## TiSnTaSe6 (space group P3m1, no. 156)
LDA results
average DOS within approximately ±0.4 eV of the Fermi level: 0.368 states/eV per atom

## WO2 (space group Fm-3m, no. 225), (110) slab, 8.6 Å thick layer
rVV10 results
remark: doubtful: it includes the strain energy of another functional's geometry
surface energy: 1.42 J/m2